Compound; System; Functional; Remark; Result
a-SiO2 slab with 4.1 surface OH per nm²; reaction O-H* + SiMe2Cl2 → O-SiMe2Cl* + HCl (SiMe2Cl2 = dichlorodimethylsilane), supercell area of 1.45 nm²; ωB97M-V//r2SCAN+rVV10 with a CCSD(T) cluster correction; "r2SCAN+rVV10 missed its lab check on barriers; one patch of a glass that a learned potential made; the reference surface relaxed to a lower form; the slab has a lower form"; apparent barrier (transition state vs. separated reactants) 0.30 eV
low-k organosilicate glass (SiCOH) with a 1:3 CH3:Si ratio (Si30C10O55H30 supercell); reaction Si-O + NH3 → Si-NH2 + H-O of one molecule with one Si-O bond, one site chosen for a low-lying TS, d(Si–O) = 1.62 Å, ∠Si–O–Si = 122°, 4 O on the attacked Si, 2 Si on the leaving O; PBE0-D3(BJ) on r2SCAN+rVV10 geometries; "barely checked against measurements; the glass is a bond-switching model; probably about 0.2 eV too low, to judge by coupled cluster on molecules"; energy of the activated complex relative to the free gas and the bare glass 0.74 eV
TiN(111) covered by a complete O layer continuing the N sublattice, with H on one third of the O atoms; "reaction O-H* + MoO2Cl2 → O-MoO2Cl* + HCl at a full inhibitor layer of trimethoxy(propyl)silane (bound by Si(nPr)(OMe)3 + H* → SiC5H13O2* + CH4O; 1.8 per nm²), supercell area of 1.62 nm²"; optB88-vdW//r2SCAN+rVV10; "not checked against measurements; from a constrained structure, not a true saddle; other bonds change too; the products lie above the transition state"; "apparent barrier (transition state vs. separated reactants) -0.28 eV; ΔE_TS = E_TS(with inhibitor) − E_TS(without inhibitor), best site on each surface 0.08 eV"
clean 2×1-reconstructed Si(001) surface containing rebonded SB steps; reaction Ge2H6(g) → Ge2H5* + H* (dissociative adsorption) at two neighbouring rebonded atoms at a step's foot (bare Si and bare Si), surface supercell of 4.73 nm²; r2SCAN+rVV10; "this method missed its lab check on barriers; the steps were kept buckled, though a level form with spins is lower in some methods"; apparent activation energy (TS relative to the separated reactants) -0.62 eV
Cu2O(100) with a bridging OH density of 5.6 nm⁻², as a model of the native oxide on Cu; "reaction Hf(OtBu)4 → Hf(OtBu)3* + OtBu* (with further changes of bonds; Hf(OtBu)4 = tetrakis(tert-butoxo)hafnium), supercell area of 1.43 nm²"; optB88-vdW//r2SCAN+rVV10; "r2SCAN+rVV10 missed its lab check on barriers; crowded by its periodic images"; apparent barrier (transition state vs. separated reactants) -0.73 eV
hydroxylated m-ZrO2(-111), bridging OH coverage 4.5 nm⁻²; "reaction [C4H8O]H* + HfCl4 → [C4H8O]HfCl3* + HCl at a full inhibitor layer of butanal (bound by butanal + H* → C4H9O*; 3.0 per nm²), less one molecule per cell,, supercell area of 1.33 nm²"; ωB97M-V//r2SCAN+rVV10; "not checked against measurements; an unconfirmed saddle"; "apparent barrier (transition state vs. separated reactants) -0.77 eV; reaction barrier from the adsorbed state 2.51 eV"
a-Al2O3 slab with 7.2 surface OH per nm²; reaction Hf(NEtMe)4 → Hf(NEtMe)3* + NEtMe* (Hf(NEtMe)4 = tetrakis(ethylmethylamido)hafnium), supercell area of 2.22 nm²; HSE06-D3(BJ)//r2SCAN+rVV10; "r2SCAN+rVV10 missed its lab check on barriers; one patch of a glass that a learned potential made; the slab has a lower form"; apparent barrier (transition state vs. separated reactants) -0.67 eV
Ru (0001), bare; "reaction Ru(EtCp)2 → C14H17Ru* + H* (by C-H scission; Ru(EtCp)2 = bis(ethylcyclopentadienyl)ruthenium) at a full inhibitor layer of butanethiol (bound by BuSH → C4H9S* + ½ H2; 5.7 per nm²), less one molecule per cell,, supercell area of 1.57 nm²"; r2SCAN+rVV10; "not checked against measurements; an unconfirmed saddle"; "apparent barrier (transition state vs. separated reactants) 0.34 eV; reaction barrier from the adsorbed state 1.02 eV; ΔE_TS = E_TS(with inhibitor) − E_TS(without inhibitor), best site on each surface 2.64 eV"
hydrogenated a-Si containing 10 atomic percent hydrogen (represented by H12Si108); reaction Si-Si + NH3 → Si-NH2 + H-Si of one molecule with one Si-Si bond, at one 2.48 Å bond picked for a low transition state, with the attacked Si bonded to 1 H and 3 Si, and the leaving Si to 4 Si at angles of 101°, 118° and 126° to the bond; r2SCAN on r2SCAN+rVV10 geometries; "barely checked against measurements; a learned potential made the glass; some cells of the glass have a lower form; probably about 0.2 eV too low, to judge by coupled cluster on molecules; the highest of 2 saddles"; energy of the activated complex relative to the free gas and the bare glass 0.57 eV
W (110), bare; "reaction Hf(NO3)4 → HfN4O12* (with its ring open) at a full inhibitor layer of aniline (bound by aniline → C6H6N* + ½ H2; 2.0 per nm²), supercell area of 1.48 nm²"; r2SCAN+rVV10; "not checked against measurements; from a constrained structure, not a true saddle"; apparent barrier (transition state vs. separated reactants) -3.95 eV
a-Si3N4 with an areal density of 4.3 per nm² for NH2 and 4.3 per nm² for NH; reaction N-H* + BCl3 → N-BCl2* + HCl, supercell area of 1.16 nm²; ωB97M-V//r2SCAN+rVV10; "r2SCAN+rVV10 missed its lab check on barriers; its edge-sharing tetrahedra may be unusually reactive; one patch of a glass that a learned potential made; the slab has a lower form"; apparent barrier (transition state vs. separated reactants) -1.24 eV
phosphosilicate glass with one P to eight Si (modelled as Si32P4O74); reaction Si-O + H2 → Si-H + H-O of one molecule with one Si-O bond, at one 1.63 Å bond picked as typical, with the attacked Si bonded to 4 O, and the leaving O to 2 Si at an angle of 130° to the bond; r2SCAN on r2SCAN+rVV10 geometries; "barely checked against measurements; the glass is a bond-switching model; probably about 0.2 eV too low, to judge by coupled cluster on molecules"; "energy of the activated complex relative to the free gas and the bare glass 2.78 eV; activation energy relative to the molecule's lowest-energy state next to the bond 2.81 eV"
Mo (110), bare; "reaction HfCl4 → HfCl4* (between the inhibitors) at a full inhibitor layer of trimethoxy(propyl)silane (bound by Si(nPr)(OMe)3 → SiC5H13O2* + CH2O* + ½ H2; 2.0 per nm²), supercell area of 1.54 nm²"; r2SCAN+rVV10; "not checked against measurements; the inhibitors move aside, over an unknown barrier; the top may be a constrained point on the way into the layer"; "apparent barrier (transition state vs. separated reactants) -0.05 eV; reaction barrier from the adsorbed state 0.44 eV"
a-WO3 with 4.1 OH/nm² (W native oxide model); "reaction O-H* + MoCl5 → O-MoCl4* + HCl at a full inhibitor layer of butanethiol (bound by BuSH + OH* → C4H9S* + H2O; 4.1 per nm²), less one molecule per cell,, supercell area of 1.46 nm²"; rev-vdW-DF2//r2SCAN+rVV10; "not checked against measurements; from a constrained structure, not a true saddle; one patch of a glass that a learned potential made; the constraint may raise the top; the true top may be higher"; "apparent barrier (transition state vs. separated reactants) 0.67 eV; reaction barrier from the adsorbed state 1.88 eV; ΔE_TS = E_TS(with inhibitor) − E_TS(without inhibitor), best site on each surface 0.77 eV"
organosilicate glass (SiCOH) with 25% of its bridges as Si-CH2-Si (Si32C16O48H32 model); reaction Si-C + HCl → Si-Cl + H-C of one molecule with one Si-C bond, scission of a representative 1.84 Å bond, with 3 O and 1 C around the attacked silicon and 2 H and 2 Si around the leaving carbon, whose other bonds lie 105°, 106° and 132° from it; rev-vdW-DF2 on r2SCAN+rVV10 geometries; "barely checked against measurements; the glass is a bond-switching model; probably about 0.2 eV too low, to judge by coupled cluster on molecules"; "energy of the activated complex relative to the free gas and the bare glass 1.74 eV; activation energy relative to the molecule's lowest-energy state next to the bond 2.10 eV"
a-TiO2 slab with 4.1 surface OH per nm²; "reaction O-H* + Ti(NMe2)4 → O-Ti(NMe2)3* + HNMe2 (Ti(NMe2)4 = tetrakis(dimethylamido)titanium) at a full inhibitor layer of aniline (bound by aniline + OH* → C6H6N* + H2O; 2.7 per nm²), supercell area of 1.46 nm²"; r2SCAN+rVV10; "not checked against measurements; one patch of a glass that a learned potential made; the top may be a constrained point on the way into the layer"; "apparent barrier (transition state vs. separated reactants) -0.75 eV; reaction barrier from the adsorbed state 0.38 eV"